NaLi$_3$I$_4$ (Pmn2$_1$, No. 31) / r2SCAN+rVV10 / min. optical phonon freq. (Γ point): 24 cm⁻¹ / maximum phonon frequency ω$_{max}$ at Γ (with NAC): 327 cm⁻¹
Li$_2$NiTiO$_4$ (P2/c, No. 13) / r2SCAN+U / average volume per atom: 8.8 Å3/atom